Computed values

PBE0-D3(BJ)/SMD//B3LYP-D4 gives the aqueous cleavage of the Ge-Ge bond of GeH(GeH3)(SiH3)-GeH3 (a cluster model of SiGe) by HF2⁻ (3 further explicit waters, etchant at 1 mol/L, an alternative to the lowest path found, direct path with no adduct) (remark: this method missed its lab check; ωB97M-V's barriers for Ge and SiGe are far above those from measured etch rates) a Gibbs energy barrier at 25 °C (largest rise from the reactants or any minimum reached first) of 169.8 kJ/mol.

PBEsol (partly with r2SCAN force constants) + T-matrix and Boltzmann transport predicts that a substitutional O atom in cubic diamond (C) (charge state 0, 2 unpaired spins, defect concentration 1e20 cm⁻³) (remark: the same calculation in r2SCAN missed its lab check; leaves out scattering by the defect's spin or reorientation; from a small supercell, whose images affect the defect strongly) has a mean phonon-defect scattering rate from the force-constant change alone (4 THz) of 0.28 ns⁻¹, a mean phonon-defect scattering rate from the force-constant change alone (6 THz) of 1.6 ns⁻¹, a mean phonon-defect scattering rate from the force-constant change alone (8 THz) of 6.2 ns⁻¹, a mean phonon-defect scattering rate from the force-constant change alone (12 THz) of 75 ns⁻¹, a mean phonon-defect scattering rate from the force-constant change alone (16 THz) of 140 ns⁻¹ and a mean phonon-defect scattering rate from the force-constant change alone (24 THz) of 96 ns⁻¹.